r²SCAN run on monoclinic Lu2PtGe6 [C2/m], (11-1) facet finished: surface energy σ = 1.09 J m⁻²
r²SCAN run on hexagonal Sc3Zr2N [P63/mmc] finished: atomic volume = 19.8 Å^3/atom